Computed values

ordered Rb0.5K0.5HCl2 [I422, No. 97] | RPA@r²SCAN | KHCl2–RbHCl2 mixing energy (I4/mcm endmembers as reference): 4.687 meV per atom